DFT results

| compound | symmetry | case | method | remark | minimum resonant phonon-scattering frequency, sharp or broad, from the phase shifts δ(ω) [THz] |
|---|---|---|---|---|---|
| monoclinic HfO2 | - | Zr_Hf defect, neutral charge state | HSE06 (partly with r²SCAN force constants) + T-matrix | not checked against measurements; the host's anharmonic force constants fit less well than usual | 6.4 |
| diamond (C) | - | Br_C defect, q = +1 | HSE06 (partly with r²SCAN force constants) + T-matrix | not checked against measurements; from a small supercell, whose images affect the defect strongly; the force constants are rough | 7.6 |
| alpha-Ga2O3 | R-3c | N on O's site, charge -1 | HSE06 (partly with r²SCAN force constants) + T-matrix | not checked against measurements; the defect's scattering is probably a little low; a charged defect's resonance can depend on the cell's size | 4.1 |
| InAs | - | Mg_i defect, q = +2 | HSE06 (partly with r²SCAN force constants) + T-matrix | not checked against measurements; the defect's scattering is probably a little low; a charged defect's resonance can depend on the cell's size | 2.4 |
| rhombohedral ZnInGaO4 | R3m, rhombohedral | Si_O defect, ordered configuration, O site coordinated by 1 Zn and 3 In, q = +4, off-site Si resembling an interstitial next to a vacancy | PBEsol (partly with r²SCAN force constants) + T-matrix | not checked against measurements; the defect's scattering is probably a little low; a charged defect's resonance can depend on the cell's size; the real, disordered material conducts heat much less well; rough, as an atom is too loosely held to be harmonic | 1.1 |
| 4H-SiC | P63mc | Mg on C's site, 4H polytype, quasi-cubic (k) C site, charge +2, 2 unpaired electrons, Mg relaxed off the site | PBEsol (partly with r²SCAN force constants) + T-matrix | not checked against measurements; the defect's scattering is probably a little low; a charged defect's resonance can depend on the cell's size; leaves out scattering by the defect's spin or reorientation; from a small supercell, whose images affect the defect strongly | 3.0 |
| zinc-blende AlP | F-43m | interstitial Zn, charge +2 | HSE06 (partly with r²SCAN force constants) + T-matrix | not checked against measurements; the defect's scattering is probably a little low; a charged defect's resonance can depend on the cell's size | 3.1 |
| cubic BAs | - | Sn_B defect, q = +1 | r²SCAN + T-matrix | not checked against measurements | 3.1 |
| GaP | - | C_i defect, +1 charge state with 1 unpaired e⁻ | HSE06 (partly with r²SCAN force constants) + T-matrix | not checked against measurements; the defect's scattering is probably a little low; a charged defect's resonance can depend on the cell's size; leaves out scattering by the defect's spin or reorientation; from a small supercell, whose images affect the defect strongly | 2.4 |
| bixbyite In2O3 | Ia-3 | Ru on In's site, S6-symmetric In site, charge +2, 3 unpaired electrons | r²SCAN + T-matrix | not checked against measurements; the defect's scattering is probably a little low; a charged defect's resonance can depend on the cell's size; leaves out scattering by the defect's spin or reorientation; the change in the bonds probably reaches beyond the atoms calculated | 3.7 |
| zinc-blende BP | F-43m | Ti on B's site, charge +1, Ti relaxed off the site | PBEsol (partly with r²SCAN force constants) + T-matrix | not checked against measurements; from a small supercell, whose images affect the defect strongly | 4.7 |
| cubic BN | - | Al_i defect, q = +1 | r²SCAN + T-matrix | not checked against measurements; the defect's scattering is probably a little low; a charged defect's resonance can depend on the cell's size | 5.8 |
| sapphire (Al2O3) | - | Ni_i defect, neutral charge state | r²SCAN + T-matrix | not checked against measurements | 2.2 |
| beta-Si3N4 | P63/m | H on N's site, 2c (on the threefold axis) N site, charge -2, H relaxed off the site, like an interstitial beside a vacancy | r²SCAN + T-matrix | not checked against measurements; the defect's scattering is probably a little low; a charged defect's resonance can depend on the cell's size; this method makes the pure crystal's conductivity far too high | 7.2 |
| InP | - | F_P defect, relaxed off-site F configuration, +2 charge state | HSE06 (partly with r²SCAN force constants) + T-matrix | not checked against measurements; the defect's scattering is probably a little low; a charged defect's resonance can depend on the cell's size; rough, as a distortion around the defect is nearly unstable | 1.4 |
| MgO | - | Co_Mg defect, charge-neutral, N↑ − N↓ = 3 | HSE06 (partly with r²SCAN force constants) + T-matrix | not checked against measurements; leaves out scattering by the defect's spin or reorientation | 5.5 |